When tetragonal PdPt₂Fe₃ (space group P4/mmm, No. 123) (spins parallel) is calculated with r2SCAN, the density of states within about 0.4 eV of the Fermi level is 0.619 states/eV per atom, the spin polarisation near the Fermi level is -57.90 % and the largest spin moment on one atom is 3.284 μB.
When tetragonal Ru₂MoAl₃ (space group P4/mmm, No. 123) is calculated with GAM, the lowest optical phonon at the zone centre (negative if imaginary) is 136.2 cm⁻¹.
When tetragonal Cu₃Au (space group I4/mmm, No. 139) (+4.5% uniaxial strain along [001]) is calculated with EAM (force field), the energy relative to the unstrained cell is 7.042 meV/atom and the uniaxial stress, positive in tension is 4.043 GPa.
We ran MACE-MPA-0 (machine-learned potential) on MoZr2N (space group Immm) and found that its formation energy is -0.78 eV/atom.
We ran LDA (VWN) on orthorhombic SnSrO₃ (space group Imma, No. 74) and found that its calculated band gap is 1.82 eV. Measurements on SnSrO3 (Pnma) find a band gap of 3.93 eV.
We ran PBEsol on In3Al3P2As4 (space group P3m1) (+1.5% biaxial strain in the (0001) plane) and found that its calculated band gap is 0.49 eV.
We ran MACE-MPA-0 (machine-learned potential) on hexagonal CoMn₅ (space group P-62m, No. 189) (+1.5% shear strain between [0001] and [11-20]) and found that its energy relative to the unstrained cell is 0.416 meV/atom and its shear stress is 0.836 GPa.
When a two-dimensional (2D) nanosheet of SnGeBi₄Se₈ is calculated with r2SCAN+D3(BJ), the lattice constant a is 4.083 Å, the lattice constant b is 7.073 Å, the mean distance to the nearest neighbour is 2.817 Å, the height between the outermost atoms is 10.88 Å, the shortest distance from Bi to its first shell of neighbours is 2.835 Å and the longest distance from Bi to its first shell of neighbours is 3.077 Å.
We ran MACE-MPA-0+D3(BJ) (machine-learned potential) on monoclinic Pb₂Zn₂GeO₈ (space group C2/m, No. 12) (remark: without LO-TO splitting) and found that its highest zone-center phonon is 596 cm-1.
When orthorhombic Ga₂CuTe₄ (space group Ama2, No. 40) is calculated with r2SCAN, the volume is 29.4 Å³/atom.
When orthorhombic GaScY₂N₄ (space group Pmm2, No. 25) is calculated with revTPSS (remark: doubtful: it includes the strain energy of another functional's geometry), the formation energy is -1.33 eV/atom.
When tetragonal NbScO₄ (space group I4₁/a, No. 88) is calculated with SevenNet-0 (machine-learned potential) (remark: without LO-TO splitting), the highest zone-center phonon is 754 cm-1.